Simulation summary

Task: estimate the r2SCAN+U result for CrF$_{6}$Nb in #2.
Answer: mean Bader basin volume (Cr) 10.6 Å³, mean Bader basin volume (Nb) 10.4 Å³ and mean Bader basin volume (F) 15.6 Å³